{"compound": "NiCoIr₂", "system": "(100) film, about 7 Å thick, with Pt for the outermost Co", "method": "r2SCAN", "D(E) averaged from about 0.2 eV below to about 0.2 eV above E_F [states/eV per atom]": 1.201, "spin polarization near the Fermi level [%]": -20.69, "largest on-site spin moment [μ_B]": 1.901}
{"compound": "FePd6Au5", "space_group": "Cmmm", "system": "(010) surface, 6.0 Å film", "method": "PBEsol", "remark": "doubtful", "D(E) averaged from about 0.2 eV below to about 0.2 eV above E_F [states/eV per atom]": 0.692}
{"compound": "Mo₃Ti₂Si₄(100) surface", "space_group": "P2₁/c", "system": "12.3 Å film", "method": "HSE06", "D(E) averaged from about 0.2 eV below to about 0.2 eV above E_F [states/eV per atom]": 0.488}
{"compound": "AlNiSc₂", "system": "(110) film, about 9 Å thick, with In for the outermost Al", "method": "PBEsol", "D(E) averaged from about 0.2 eV below to about 0.2 eV above E_F [states/eV per atom]": 0.801}
{"compound": "Si2C", "space_group": "I41/amd", "system": "(110) surface, 5.7 Å film", "method": "r2SCAN", "D(E) averaged from about 0.2 eV below to about 0.2 eV above E_F [states/eV per atom]": 0.364}
{"compound": "Y3Pt2AuZn3", "system": "(10-10) film, about 13 Å thick, with La for the outermost Y", "method": "rVV10", "D(E) averaged from about 0.2 eV below to about 0.2 eV above E_F [states/eV per atom]": 0.734}
{"compound": "Zn₂AgPd₈(010) surface", "space_group": "Immm", "system": "10.3 Å film", "method": "HSEsol", "D(E) averaged from about 0.2 eV below to about 0.2 eV above E_F [states/eV per atom]": 0.583}
{"compound": "FeRu₂Ta", "space_group": "Fm3̄m", "method": "LDA", "D(E) averaged from about 0.2 eV below to about 0.2 eV above E_F [states/eV per atom]": 0.711, "Fermi velocity averaged over the Fermi surface [10⁵ m/s]": 3.143, "spin polarization near the Fermi level [%]": -16.67, "largest on-site spin moment [μ_B]": 3.066}
{"compound": "FeB-type HfSi", "space_group": "Pnma", "system": "(001) surface, 7.8 Å film", "method": "r2SCAN", "D(E) averaged from about 0.2 eV below to about 0.2 eV above E_F [states/eV per atom]": 0.707}
{"compound": "CrMoNbTa(110) surface", "space_group": "F4̄3m", "system": "8.9 Å film", "method": "rMS-RPBEl", "D(E) averaged from about 0.2 eV below to about 0.2 eV above E_F [states/eV per atom]": 1.056}
{"compound": "ZnAuCa₄", "space_group": "P4/mmm", "method": "mTASK", "D(E) averaged from about 0.2 eV below to about 0.2 eV above E_F [states/eV per atom]": 0.589}
{"compound": "AlPd₂Zr₃(110) surface", "space_group": "P4/mmm", "system": "8.5 Å film", "method": "r2SCAN", "D(E) averaged from about 0.2 eV below to about 0.2 eV above E_F [states/eV per atom]": 1.126}
{"compound": "ZnRu₃Si₂(110) surface", "space_group": "P4/mmm", "system": "8.2 Å film", "method": "PBEsol", "D(E) averaged from about 0.2 eV below to about 0.2 eV above E_F [states/eV per atom]": 0.788}
{"compound": "Ir₈Mo", "system": "(100) film, about 8 Å thick ({110} on the underlying cubic axes), with Pt for the outermost Ir", "method": "PBEsol", "D(E) averaged from about 0.2 eV below to about 0.2 eV above E_F [states/eV per atom]": 1.123}
{"compound": "Ti₃SiC", "system": "(001) film, about 12 Å thick (on the ordered crystal's own axes), with Ta for the outermost Ti", "method": "optB88-vdW", "D(E) averaged from about 0.2 eV below to about 0.2 eV above E_F [states/eV per atom]": 0.642}
{"compound": "AlFe₂W", "space_group": "P4/mmm", "method": "optB86b-vdW", "D(E) averaged from about 0.2 eV below to about 0.2 eV above E_F [states/eV per atom]": 0.952, "Fermi velocity averaged over the Fermi surface [10⁵ m/s]": 2.645}